DFT results

Calculations on the band of the symmetric C-H stretch of CH2 bonded to C and Si (mixed with the C-H stretch of CH2 bonded to two C; one mode per cell) at the reacting site after the step Si-H* + Si(nPr)(OMe)3 → Si-Si(nPr)(OMe)2* + MeOH on Si(100)-(2×1), with one H on each dimer atom (1.2 nm² cell) with DFT (PBEsol) (remark: the product may have lower forms) yield a harm. freq. of 2934 1/cm.

Calculations on gaseous TeOCl2 (name: dichlorooxotellurium) with ωB97X-D3(BJ) yield a vibrational wavenumber in the harmonic approximation (mode 1 out of 6, lowest first) of 132 1/cm, a vibrational wavenumber in the harmonic approximation (mode 2 out of 6, lowest first) of 203 1/cm, a vibrational wavenumber in the harmonic approximation (mode 3 out of 6, lowest first) of 229 1/cm, a vibrational wavenumber in the harmonic approximation (mode 4 out of 6, lowest first) of 371 1/cm, a vibrational wavenumber in the harmonic approximation (mode 5 out of 6, lowest first) of 392 1/cm and a vibrational wavenumber in the harmonic approximation (mode 6 out of 6, lowest first) of 951 1/cm.

Calculations on the band of the O-H stretch of OH bonded to Hf (the 2nd highest in wavenumber of 3 such; one mode per cell) at the reacting site before the step Hf-O-H* + ZrCl4 → Hf-O-ZrCl3* + HCl (earlier: HfCl4 binds at O-H and loses Cl as HCl, then H2O replaces the grafted group's Cl with OH, releasing HCl (three times)) on OH-terminated α-cristobalite SiO2(101) with 4.9 single Si-OH groups per nm² (1.6 nm² per periodic cell) with DFT (PBEsol) (remark: such values missed their lab check in r2SCAN+rVV10) yield a harm. freq. of 3752 1/cm.

With ωB97X-D3(BJ), we obtain for gaseous YOF⁺ (doublet, cation of: fluorooxoyttrium) a vibrational wavenumber in the harmonic approximation (mode 1 out of 3, lowest first) of 133 1/cm, a vibrational wavenumber in the harmonic approximation (mode 2 out of 3, lowest first) of 643 1/cm and a vibrational wavenumber in the harmonic approximation (mode 3 out of 3, lowest first) of 682 1/cm.